First-principles data

[r2SCAN on HSE06 geometries] wurtzite AlN in P63mc, S on N's site next to S on N's site, charge -1, spin 1/2, about Cs symmetry, nucleus: N with 4 Al at 1.85 to 1.91 Å, 3.25 Å from the atom with the most spin (remark: in a test radical the isotropic part was over 25% off the all-electron value): isotropic hyperfine parameter A_iso of ¹⁴N = 34.0 MHz, axial part b of the ¹⁴N hyperfine interaction (A∥ = a_iso + 2b) = 2.31 MHz
[r2SCAN on HSE06 geometries] GaN, missing gallium atom complexed with a tin-for-gallium substitution, charge +1, spin 3/2, about Cs symmetry, nucleus: N with 3 Ga at 1.93 to 1.94 Å, with the most spin, mean of 2 alike (remark: the ground state is unsure; in a test radical the isotropic part was over 25% off the all-electron value): isotropic hyperfine parameter A_iso of ¹⁴N = 20.2 MHz, axial part b of the ¹⁴N hyperfine interaction (A∥ = a_iso + 2b) = 12.6 MHz